Simulation summary

| crystal | symmetry | system | functional | capacity on filling it with K [mAh/g] |
|---|---|---|---|---|
| trigonal K₂Fe₂Cr₃O₉ | P3̄m1, #164 | element: K | derived from the filling of voids (a learned potential's choice of filling) | 51 |